| crystal | space group | system | method | remark | result |
|---|---|---|---|---|---|
| the reaction Mo(HCl)(NH2)Cl3* → Mo(NH2)Cl3* + HCl* on Mo/N-terminated β-Mo2N(001) | - | - | harmonic transition-state theory on RPBE//rev-vdW-DF2 | - | log10 of the forward rate constant in s⁻¹ at 200 °C 13.0; log10 of the forward rate constant in s⁻¹ at 300 °C 13.1; log10 of the forward rate constant in s⁻¹ at 400 °C 13.0; common logarithm of the rate constant of the back reaction in s⁻¹ per site, at 300 °C and unit coverages 12.6 |
| monoclinic HfO2 | P21/c | C on O's site next to Si on Hf's site, charge +1, spin 1/2, on the O site with 4 Hf at a mean 2.20 Å, about C1 symmetry, nucleus: Hf with 7 O at 2.02 to 2.30 Å, 3.19 Å from the atom with the most spin | PBEsol on HSE06 geometries | this charge is never the stable one; the isotropic part lacks core polarization | A_iso(¹⁷⁷Hf) 17.9 MHz; axial part (A∥ − A_iso)/2 of the ¹⁷⁷Hf hyperfine tensor 1.38 MHz |
| amorphous mixed oxide of indium, gallium and zinc in the atomic proportions 2:2:1 | - | O atom (bonded to 2 In and 1 Ga; 3.68 Å from the defect) at interstitial H (charge -1; as a hydroxyl; nearest metals In at 2.5 Å, In at 2.7 Å, Ga at 2.8 Å, In at 2.8 Å and In at 2.9 Å) | r²SCAN | not checked against measurements; a learned potential made the glass; metals trap two of the electrons, and in HSE06 such forms are almost never as stable as charge +1; without the cell's charged background, about 0.2 eV higher per unit of positive charge; with the core hole its sign may differ | initial-state oxygen 1s core-electron binding energy minus its mean value in the film without defects -0.64 eV; initial-state chemical shift of the O 1s XPS binding energy from the same atom's defect-free value 0.05 eV |
| aqueous conversion of [Ni(OH)2(H2O)4]⁺ (octahedral, doublet) to [Ni(OH)2(H2O)3]⁺ (square pyramidal, doublet) | - | equation balanced using liquid H2O | ωB97M-V/SMD//B3LYP-D4 with no outer waters | not checked against measurements | standard Gibbs energy change at 25 °C 16.4 kJ/mol |
| crystalline InGaZnO4 (R3m) containing 7.7×10²⁰ cm⁻³ of substitutional F on 1.56% of the O positions | - | crystal with Ga and Zn in separate layers, periodic array of neutral dopants, site beside 1 Ga and 3 Zn, at the undoped r2SCAN lattice, site symmetry 3m | r²SCAN | not checked against measurements; another form is close in energy, and other methods may prefer it | avg. NN bond length at the F atom 2.195 angstrom; smallest first-neighbour distance around fluorine 2.117 angstrom; max. F NN distance 2.429 angstrom; displacement of the F atom from its ideal lattice site 0.24 angstrom; average first-nearest-neighbor (1NN) distance at the host site prior to substitution 1.988 angstrom; average linear lattice expansion if the cell were free to relax 0.171 % |
| exchange reaction MoO2F2(g) + SiH3N(CH3)2(g) → MoO2(N(CH3)2)F(g) + SiH3F(g) | - | - | PBE0-D3(BJ)//ωB97X-D3(BJ) | not checked against measurements | enthalpic barrier at 298 K from infinitely separated reactants along the singlet reaction path -28.0 kJ/mol |
| rutile GeO2 | - | Ti on the Ge site (Ti_Ge), μ_tot(q = 0) = 0 μB, μ_tot(q = -1) = 1 μB | DD-r2SCAN | such values missed their lab check | PL FWHM (0 K, hole capture, initial charge -1) 0.63 eV |
| gaseous Mo(NMe2) | - | name: (dimethylamido)molybdenum | ωB97M-V//ωB97X-D3(BJ) | - | N 2p AO contribution to the ionized MO (vertical ionization) 48 %; Mo 4d AO contribution to the ionized MO (vertical ionization) 34 %; H 1s AO contribution to the ionized MO (vertical ionization) 10 %; hole-orbital weight outside the occupied free-atom shells (vertical ionization) 7 %; hole-orbital RMS radius (vertical ionisation) 1.9 angstrom |
| bare TiN(100) | - | reaction HfCl4 → HfCl3* + Cl* at a full inhibitor layer of bis(dimethylamino)dimethylsilane (bound by SiMe2(NMe2)2 → SiC4H12N* + C2H6N*; 1.1 per nm²), 1.78 nm² cell, gas at 10 Pa | transition-state theory on optB88-vdW//r2SCAN+rVV10 | not checked against measurements; includes a rearrangement of the surface; its electronic state is in doubt; other bonds change too; the product can fall back, so it assumes a further step that takes 1 s; with estimated vibrations | base-10 logarithm of the per-site net rate in s⁻¹ at 150 °C, assuming no competing reactions -4.1; base-10 logarithm of the per-site net rate in s⁻¹ at 250 °C, assuming no competing reactions -3.1; base-10 logarithm of the per-site net rate in s⁻¹ at 350 °C, assuming no competing reactions -2.4 |
| CH3CH2I* on Ru(0001) | - | - | rev-vdW-DF2 | this method missed its lab check | energy of adsorption (negative = exothermic) -1.43 eV; formation energy referenced to gas-phase CH4, HI and H2 -0.20 eV |
| wurtzite Al0.67Sc0.33N(0001) capacitor with short-circuited Pt(111) electrodes | - | 8 cation planes thick, ordered alloy with zigzag chains of the rarer cation, fcc Pt strained to fit the film, abrupt single-domain model, with Mg in place of all the outermost cations at its top interface, polarized away from the top interface | LDA on r2SCAN+rVV10 geometries | the same calculation in HSE06 missed its lab check | φ_Bn at the interface where P points from the electrode into the film 1.74 eV; conduction-band offset from the electrode Fermi level (P toward the interface) 1.73 eV; Schottky barrier for holes Φ_Bp (P away from the contact) 0.99 eV; hole Schottky barrier height with polarization pointing toward the interface 1.00 eV |
| ScNi2Si2 | I4/mmm | averaged over orientations, single crystal with fully diffuse surfaces | RPBE + a Boltzmann size-effect model | not checked against measurements; its bulk resistivity comes from a calculation that missed its lab check | resistivity of a 5 nm wide square wire at 295 K 38.6 μΩ·cm; resistivity of a 10 nm wide square wire at 295 K 28.2 μΩ·cm; resistivity of a 20 nm wide square wire at 295 K 23.0 μΩ·cm; resistivity of a 50 nm wide square wire at 295 K 20.0 μΩ·cm |
| wurtzite GaN | - | Hg on the Ga site (Hg_Ga), q = -1, defect density 1×10²⁰ cm⁻³, without phonon-carrier scattering, orientational average | r2SCAN + T-matrix and Boltzmann transport | this method missed its lab check on dopants that give free carriers; the defect's scattering is probably a little low | loss of lattice thermal conductivity (LTC) at 300 K 62 %; defect contribution to the thermal resistivity at 300 K 6.7 m K/kW |
| AlN | #186 | decohesion between adjacent (11-20) planes, wurtzite, cleaved across the 1.55 Å interlayer spacing, mixed Al/N termination on both faces | r²SCAN | - | energy per unit area to pull the two half-crystals rigidly apart by 0.15 Å 0.225 J m-2; energy per unit area to pull the two half-crystals rigidly apart by 0.3 Å 0.749 J m-2; energy per unit area to pull the two half-crystals rigidly apart by 0.45 Å 1.405 J m-2; energy per unit area to pull the two half-crystals rigidly apart by 0.51 Å 1.680 J m-2; energy per unit area to pull the two half-crystals rigidly apart by 0.6 Å 2.090 J m-2; energy per unit area to pull the two half-crystals rigidly apart by 0.8 Å 2.950 J m-2 |
| YIrGe2 | #71 | r2SCAN-relaxed structure, a < b < c | LAK | - | Sharvin conductance per unit area through the (001) plane 0.186 ×10¹⁵ S/m²; Sharvin conductance per unit area through the (100) plane 0.423 ×10¹⁵ S/m²; Sharvin conductance per unit area through the (010) plane 0.182 ×10¹⁵ S/m²; Sharvin conductance per unit area through the (110) plane 0.399 ×10¹⁵ S/m²; Sharvin conductance per unit area through the (101) plane 0.419 ×10¹⁵ S/m²; Sharvin conductance per unit area through the (011) plane 0.186 ×10¹⁵ S/m² |
| Si(100)(2×1)-H, one H atop each dimer atom | - | etch step H2O2(g) → H2O (near the surface, with no covalent bond to it) + O (on the site's own Si and its neighbour Si), with the surface's Si-Si (the named bond) parted (the first reaction of H2O2 near the Si-Si dimer bond of (*O)(*Si)(*SiH)SiH; O inserted in one of its back bonds), 1.18 nm² surface cell | transition-state theory on HSE06-D3(BJ)//r2SCAN+rVV10 with a CCSD(T) cluster correction | r2SCAN+rVV10 missed its lab check on barriers; another bond may react more easily | log10(rate/s⁻¹) per free site, from the gas at 1 Torr and 25 °C -8.4; log10(rate/s⁻¹) per free site, from the gas at 1 Torr and 250 °C -3.8; log10(rate/s⁻¹) per free site, from the gas at 1 Torr and 600 °C -1.2; log10(k/s⁻¹) from the adsorbed state at 25 °C -2.7; log10(k/s⁻¹) from the adsorbed state at 250 °C 3.7; log10(k/s⁻¹) from the adsorbed state at 600 °C 7.1 |